Computed values

formula	symmetry	case	functional	remark	result
alpha-Al2O3	R-3c	N migration by the interstitial mechanism, path: the lowest for long-range travel, charge +3	PBEsol	depends on the cell's size; not checked against measurements	migration barrier 2.79 eV; pressure derivative of the migration barrier, dE_m/dP 5.1 Å^3; rate of change of the diffusion barrier with equibiaxial tensile strain in the (001) plane -291 meV/%; minimum strain derivative of the migration barrier over orientations, uniaxial stress along [100] (tensile strain positive) -141 meV/%; maximum strain derivative of the migration barrier over orientations, uniaxial stress along [100] (tensile strain positive) -40 meV/%
the reaction Co(CO)(NO)* → Co(CO)* + NO* on Co(0001)	-	-	optB88-vdW//rev-vdW-DF2	the same calculation in rev-vdW-DF2 missed its lab check; a ligand is bound by another atom than usual	activation barrier relative to the adsorbed reactant 0.40 eV
Si(100)-(2×1), with one H on each dimer atom	-	surface Si atom (bonded to 4 Si; 1.2 Å below the surface's top heavy atom; one of 8 alike)	PBEsol ΔSCF on r²SCAN+rVV10 geometries	-	Si 2p3/2 ionization potential (IP, relative to vacuum, aligned to one experimental line) 104.02 eV; ΔEB(Si 2p3/2) relative to the substrate line 0.03 eV
bilayer α-In₂Se₃ with AcBbA BcCaB stacking (tetrahedral sides facing each other)	-	0.5 GPa out-of-plane compression, bottom-to-top site notation, anions capitalized	rev-vdW-DF2	not checked against measurements; a layer's own planes slip at some shifts, so it may keep its form only by symmetry; sensitive to the choice of valence shells	vdW gap d_vdW (atomic plane to atomic plane) 2.932 Å
SiMe4 adsorbed on fluorinated monoclinic HfO2(001), with 7.6 bridging F per nm²	-	associative (non-dissociative) adsorption at 0.95 nm⁻²	r²SCAN+rVV10	not checked against measurements; one of several forms of this termination; the surface is metastable, as it has a lower form	electronic adsorption energy ΔE_ads, exothermic negative -0.62 eV
a-SiO₂ (4.1 OH/nm²)	-	reaction O-H* + Mo(C6H6)2 → O-Mo(C6H6)(C6H6·H)*, surface cell area 1.45 nm²	HSE06-D3(BJ)//r²SCAN+rVV10	r2SCAN+rVV10 missed its lab check on barriers; a lower path may exist; one patch of a glass that a learned potential made; the slab has a lower form	transition-state energy relative to the adsorbed state 1.28 eV
the third intermediate in the aqueous cleavage of the Si-N bond of Si(NH2)3-NHSiH3 (a cluster model of silicon nitride) by H3PO4 with H3O⁺	-	3 further explicit waters, etchant at 1 mol/L, its parts already together, associative path; at this point: adduct	ωB97M-V/SMD//B3LYP-D4	-	Si–N(leaving group) Wiberg bond index 0.70; intrinsic atomic orbital (IAO) charge on the Si center 1.72 e; IAO partial charge of the leaving nitrogen atom -1.19 e
cleavage of hydrogen from surface-bound CH₃C(CH)NH₂, with CH₃C(CH)NH and H both staying adsorbed, on CoSi₂(111) terminated by silicon	-	-	harmonic transition-state theory on optB88-vdW//rev-vdW-DF2	the same calculation in rev-vdW-DF2 missed its lab check on barriers	decadic logarithm of the forward rate coefficient in s⁻¹ at 200 °C 4.7; decadic logarithm of the forward rate coefficient in s⁻¹ at 300 °C 6.0; decadic logarithm of the forward rate coefficient in s⁻¹ at 400 °C 6.9; log10(k_rev/s⁻¹) at 300 °C, per site at unit coverages 0.6
a free-standing (001) film of 8 cation layers cut from polar orthorhombic (Pca21) Hf0.5Zr0.5O2	-	polar axis c, Hf and Zr in alternate planes, in-plane lattice relaxed, with areas as cut, bare, faces named by its polarization as cut	r²SCAN+rVV10	not checked against measurements; the film left that phase as it relaxed, and what it became depends on the search	cation layer 7–8 spacing (numbering from the +P face) 2.433 Å
CH3C(CH)CH2 adsorbed on Si-terminated hexagonal MoSi2(10-11)	-	-	RPBE//rev-vdW-DF2	the same calculation in rev-vdW-DF2 missed its lab check	formation energy with CH₄(g) and H₂(g) as reference states 4.15 eV
Mo(CH3C(CH2)(CH3)N)((CH3)3CN) adsorbed on Mo(321)	-	-	rev-vdW-DF2	-	net adsorbate charge (Bader partitioning of the electron density) -1.71 e; work-function difference between the surface with and without the adsorbate, one adsorbate per 1.67 nm² -0.65 eV; highest harmonic vibrational frequency of the adsorbate 3011 cm⁻¹
amorphous In-Ga-Zn-O (In:Ga:Zn = 1:4:1)	-	O atom (neighbours Ga at 1.81 Å (which has 4 O), Ga at 1.84 Å (4 O), Ga at 2.27 Å (4 O); 2.72 Å from the defect) at an O vacancy holding one H (charge 0; as H on metal; the missing O was bonded to 2 Ga and 1 Zn; nearest metals Ga at 1.8 Å, Ga at 2.0 Å, Zn at 2.1 Å, Ga at 2.9 Å and Ga at 3.6 Å)	LAK on r²SCAN geometries	not checked against measurements; a learned potential made the glass; it may ionize in a larger cell; this form is never the stable one in HSE06	contact hyperfine parameter for O-17 -138 MHz; ¹⁷O hyperfine principal value (smallest in magnitude) -131 MHz; intermediate-magnitude principal value of the ¹⁷O hyperfine tensor -132 MHz; oxygen-17 principal hyperfine parameter A of largest magnitude -151 MHz